Q: What does HSE06 on r2SCAN geometries give for an O atom (bonded to 1 In and 3 Zn; 2.67 Å from the defect) at an O vacancy holding two H (charge 0; as two H on metals; the missing O was bonded to 1 In, 1 Ga and 2 Zn; nearest metals Ga at 1.8 Å, Zn at 2.0 Å, In at 2.2 Å, Zn at 2.3 Å and In at 3.6 Å) in a-InGaZnO4 cooled at a rate of 270 × 10¹² K/s (remark: such values missed their lab check; a learned potential made the glass)?
A: The ¹⁷O quadrupole coupling constant (C_Q) is 1.25 MHz.